Calculations on Y8Ni4AlGa3 intermetallic [I4/mmm] with SevenNet-l3i5 (machine-learned potential) yield an E_f of -0.49 eV/atom.
Calculations on a (101) slab of PdAgSn4 intermetallic [P4/mmm] (15.1 Å slab) with r2SCAN meta-GGA yield a density of states within about 0.2 eV of the Fermi energy of 0.455 states/eV per atom.
With HISS, we obtain for a (001) slab of CaPtGe (calcium platinum germanide) [P2_1/c] (13.9 Å slab) (remark: doubtful: it includes the strain energy of another functional's geometry) a surface formation energy of 1.42 J/m^2.
With r2SCAN+rVV10, we obtain for a (010) slab of MoCoNi2Si5 (molybdenum cobalt nickel silicide) [Imm2] (3.8 Å slab) an electron work function of 4.80 eV.
With HISS+SOC, we obtain for a (110) slab of RbTlO (rubidium thallium oxide) [C2/m] (10.6 Å slab) an IP of 3.52 eV.
Calculations on a Co dopant on a Fe site in Hf2FeIr intermetallic [Fm-3m] (1 of 8 replaced) with DFT (PBEsol) yield a density of states within about 0.4 eV of the Fermi energy of 0.583 states/eV per atom, a spin polarization near EF of 30.59 %, a total spin moment per cell of 8.145 μB and a maximum spin magnetic moment on a single atom of 1.257 μB.
With HSE06 hybrid DFT, we obtain for the (100) surface of Fe5Ga [C2/m] (3.4 Å film) (remark: doubtful) a spin polarization near EF of -10.56 %.
With DFT (PBEsol), we obtain for a neutral Li interstitial in Sc2PAs [P4/mmm] (32-atom cell, from the pure elements) a defect formation energy of 0.60 eV.
With DFT (PBEsol), we obtain for CdZn4SeTe4 [Imm2] a CBM effective mass of 0.08 m_0.
With rev-vdW-DF2, we obtain for a two-dimensional structure of PbClI [P3m1] (3-layer slab) an energy of cleavage of 0.19 J/m^2.
With OFR2, we obtain for SnGeSSe3 [P21/m] a mh* (harmonic average over directions) of 0.460 m_0.
With r2SCAN meta-GGA, we obtain for Au substituting for Zn (site 4 of 5) in Sr2PtZn7 [C222] (1 in 21) a unit-cell parameter a of 5.989 angstrom, a unit cell dimension b of 6.124 angstrom, a cell parameter along the c axis of 10.82 angstrom, a mean distance between the dopant and its 5 nearest neighbours of 2.652 angstrom and a lattice volume change on a per-atom basis of 0.528 %.
With r2SCAN meta-GGA, we obtain for a neutral Ru vacancy in LaBiRu2O6 (lanthanum bismuth ruthenium oxide) [Imm2] (30-atom cell, chemical potentials of the pure elements) a defect formation energy of -1.08 eV.
Calculations on a neutral O self-interstitial in NaAlPO4F [C2/c] (supercell of 48 atoms) with rev-vdW-DF2 yield a theoretical largest gap near EF of 5.217 eV and a theoretical highest occupied to lowest unoccupied eigenvalue gap of 5.217 eV.
Calculations on an Y dopant on a Lu site in LuCo3B2 (lutetium cobalt boride) [P6/mmm] (1 of 6 replaced) with HSE06 hybrid DFT yield a density of states within about 0.4 eV of the Fermi energy of 0.252 states/eV per atom.
Calculations on a (100) slab of SrPdZnSn2 intermetallic [P4/nmm] (9.1 Å slab) with r2SCAN+D3(BJ) yield an electron work function of 3.95 eV.
Calculations on a (11-20) slab of BaLaNi2As2 (barium lanthanum nickel arsenide) [P-3m1] (8.2 Å slab) with HSE06 hybrid DFT yield an electron work function of 3.45 eV.
With r2SCAN meta-GGA, we obtain for Sc3In2Al3N8 (scandium indium aluminum nitride) [P2/m] a unit-cell parameter a of 5.348 angstrom, a unit cell dimension b of 6.241 angstrom and a cell parameter along the c axis of 5.369 angstrom.
With DFT (PBEsol), we obtain for a (10-10) slab of YSeF [P6_3/mmc] (3.5 Å slab) a surface formation energy of 0.61 J/m^2.
Calculations on a Li dopant on a Mg site (site 1 of 2) in CaMg6Y intermetallic [P4/mmm] (1 of 24 replaced) with r2SCAN meta-GGA yield a substitutional energy of 0.23 eV.
With WC, we obtain for a (010) slab of Sr4Ca3Zn2 intermetallic [C2/m] (6.3 Å slab) an electron work function of 1.40 eV.
With HSE06 hybrid DFT, we obtain for Pd substituting for Ru in RuIr3Co3 [P63/m] (1 in 4) a density of states within about 0.4 eV of the Fermi energy of 0.428 states/eV per atom, a spin polarization near EF of 11.25 %, a total spin moment per cell of 36.53 μB and a maximum spin magnetic moment on a single atom of 2.295 μB.
Calculations on HfZn2Ga2 intermetallic [Cmcm] with DFT (PBEsol) yield a minimum optical phonon frequency ω_min at the Γ point (imaginary modes negative) of 72.63 cm-1.
With r2SCAN meta-GGA, we obtain for a (110) slab of VPd intermetallic [P4/mmm] (9.4 Å slab) a density of states within about 0.2 eV of the Fermi energy of 1.223 states/eV per atom.
With HSE03, we obtain for TaGa2Al intermetallic [I4/mmm] a density of states within about 0.2 eV of the Fermi energy of 0.132 states/eV per atom.
With DFT (PBEsol), we obtain for FePt3Ga intermetallic [C2/c] a bulk modulus of 224 GPa.
With PET-OMat-S (machine-learned potential), we obtain for Mg3Lu4Co2 intermetallic [P2/m] a bulk modulus of 48 GPa.
With r2SCAN meta-GGA, we obtain for BaZn3Al4 [P4/mmm] a unit-cell parameter a of 4.369 angstrom and a cell parameter along the c axis of 8.470 angstrom.
Calculations on a Cd dopant on an Al site in AlSb (aluminum antimonide) [Pa-3] (1 of 16 replaced) with r2SCAN meta-GGA yield a substitutional energy of 0.38 eV.
Calculations on a (11-20) slab of BaSr2Ca4 intermetallic [P3m1] (6.0 Å slab) with HSE06 hybrid DFT yield an electron work function of 2.61 eV.
With DFT-LDA, we obtain for Y6PdPtAg4 [I4/mmm] (remark: doubtful: it includes the strain energy of another functional's geometry) an energy relative to the composition-weighted average of Y3PtAg2 and Y3PdAg2 in their P4/mmm forms of -3.497 meV/atom.
With HSE06 hybrid DFT, we obtain for a (010) slab of HfTi2N2 (hafnium titanium nitride) [Immm] (4.1 Å slab) a density of states within about 0.2 eV of the Fermi energy of 0.499 states/eV per atom.